First-principles data

Q: What does r2SCAN meta-GGA give for Ba$_{3}$YIn$_{2}$O$_{6}$ [P$\bar{3}$m1]?
A: The V/N is 19.3 Å^3/atom.

Q: What does r2SCAN meta-GGA give for LuAlB4 [Cmmm]?
A: The E$_{form}$ is -0.54 eV atom⁻¹.

Q: What does r2SCAN+rVV10 give for Li$_{2}$LaNpTe$_{4}$ [P2/m]?
A: The m*$_{h}$ (6° off [101]) is 0.61 m_0, the m*$_{h}$ (8° off [10$\bar{1}$]) is 2.9 m_0 and the hole effective mass along the b axis is 3.3 m_0.

Task: estimate the r2SCAN meta-GGA result for V3NiAl [P21/m] (remark: metallic, and in good metals electrons carry most of the heat).
Answer: ratio of bulk modulus to shear modulus 2.01, P-wave velocity V$_{P}$ 6.64 km s⁻¹, transverse wave speed c$_{T}$ 3.63 km s⁻¹, average sound velocity 4.05 km s⁻¹, Debye temperature θ$_{D}$ 512 K and minimal lattice thermal conductivity (k$_{min}$) 1.4 W/m-K

Task: estimate the r2SCAN meta-GGA result for Mg$_{17}$Ga$_{12}$ [I$\bar{4}$3m].
Answer: V/N 19.3 Å^3/atom

Q: What does r2SCAN meta-GGA give for ruthenium-99 Mössbauer spectra of Hf$_{3}$Ru$_{3}$GeAs$_{2}$ [P$\bar{6}$2m]?
A: The chemical isomer shift of Ru relative to ruthenium metal is -0.44 mm/s, the eQV_zz(Ru) is -0.38 mm/s, the ruthenium electric field gradient (V$_{zz}$) is -4.87 ×10²¹ V/m² and the electric field gradient asymmetry η at the ruthenium nucleus is 0.16.

Task: estimate the r2SCAN+rVV10 result for C$_{10}$H$_{18}$N$_{8}$NiO$_{2}$ [P$\bar{1}$].
Answer: single-crystal elastic constant C45 -3.2 GPa, single-crystal elastic constant C46 -9.4 GPa and single-crystal elastic constant C56 2.8 GPa

Q: What does r2SCAN+U give for Mn$_{2}$OF$_{3}$ [Cmcm]?
A: The occupation n_3d per Mn atom is 5.0, the Mn 3d-band center vs. VBM (occupied states) is -3.29 eV, the occupation n_2p per O atom is 5.1, the O 2p-band center vs. VBM (occupied states) is -3.43 eV, the occupation n_2p per F atom is 5.7 and the F 2p-band center vs. VBM (occupied states) is -5.40 eV.

Q: What does r2SCAN+rVV10 give for C$_{8}$H$_{16}$CdCl$_{4}$N$_{6}$O$_{2}$ [P$\bar{1}$]?
A: The Bader volume averaged over Cd sites is 17.7 Å^3, the Bader volume averaged over C sites is 6.9 Å^3, the Bader volume averaged over O sites is 17.8 Å^3, the Bader volume averaged over N sites is 14.1 Å^3, the Bader volume averaged over H sites is 4.9 Å^3 and the Bader volume averaged over Cl sites is 33.3 Å^3.

Task: estimate the r2SCAN meta-GGA result for LaY$_{5}$Se$_{6}$ [C2/m].
Answer: mean atoms-in-molecules (AIM) charge on La 1.44 e, mean atoms-in-molecules (AIM) charge on Y 1.70 e and mean atoms-in-molecules (AIM) charge on Se -1.66 e

Task: estimate the r2SCAN meta-GGA result for SrSiN$_{2}$ [C2/c].
Answer: E$_{hull}$ 41 meV atom⁻¹, cohesive energy per atom 5.36 eV atom⁻¹ and density 4.63 g/cm³

Task: estimate the HSE06 hybrid DFT result for CsK3O2 [Pn-3m].
Answer: computed band-gap energy 2.73 eV

Q: What does HSE06 hybrid DFT give for stannite-type CuZn$_{2}$InSe$_{4}$?
A: The computed band-gap energy is 1.44 eV.

Task: estimate the r2SCAN meta-GGA result for Hf$_{2}$NiPt [P2$_{1}$/m].
Answer: single-crystal elastic constant C46 -2.6 GPa

Task: estimate the r2SCAN+U+rVV10 result for RbNaCoBr$_{4}$ [P2$_{1}$/m].
Answer: NN Co–Br separation 2.39 Å, NN Na–Br separation 2.90 Å and NN Rb–Br separation 3.30 Å

Task: estimate the r2SCAN meta-GGA result for Hf$_{2}$ZrB$_{6}$ [P6/mmm].
Answer: unscreened plasma energy of the conduction electrons 4.67 eV, minimum unscreened ħω_p over polarizations 4.50 eV, energy of the lowest plasmon mode 21.75 eV, solar energy absorption of an opaque layer 45 %, VLT (10 nm film) 22 % and width of the hyperbolic region 0.00 eV